First-principles data

HSE06 hybrid DFT predicts that a neutral vacant oxygen site in indium molybdate (In2Mo3O12) (Pbcn, #60) (O-rich chemical potentials) has a defect formation enthalpy ΔH_f of 4.39 eV.